Calculations on substitutional F on the O site in AgPO3 (silver(I) metaphosphate) (P21/c) (Wyckoff site 4e at 0.38, 0.73, 0.06, growth conditions giving the lowest defect formation energy) with r²SCAN with HSE06 band edges yield a formation energy with Fermi level in mid gap of 1.03 eV.
Calculations on a (01-12)-oriented Rb4CdBr6 surface (R-3c) (a half-occupied layer of Rb termination above Br, from the bulk band edges) with hybrid DFT (HSE06) yield an electron affinity of 1.0 eV.
Calculations on a (001)-oriented double perovskite Sr2InNbO6 surface (P21/c) (2 O termination above InNb, from the bulk band edges) with DFT (r2SCAN) yield an electron affinity of 2.1 eV.
Calculations on C32H30Mn2N2O10 (P-1) with hybrid DFT (HSE06) yield a theoretical layer band gap of 2.39 eV.